Calculated properties

| compound | space group | system | theory | result |
|---|---|---|---|---|
| diaspore-type gallium oxyhydroxide | - | T = 300 K | r²SCAN | median speed (heat carriers along the worst direction) 2.8 km/s; median lifetime (heat carriers along the worst direction) 13 ps |
| CaAsP | Pm, no. 6 | T = 600 K | r²SCAN | median speed (heat carriers along the worst direction) 1.9 km/s; median lifetime (heat carriers along the worst direction) 6.8 ps |
| Cu3Sr2O4Cl2 | I4/mmm, no. 139 | T = 300 K | r²SCAN | median speed (heat carriers along the worst direction) 1.5 km/s; median lifetime (heat carriers along the worst direction) 17 ps |
| TiSrSi2O7 | Cmcm, no. 63 | T = 600 K | r²SCAN | median speed (heat carriers along the best direction) 2.7 km/s; median lifetime (heat carriers along the best direction) 0.47 ps |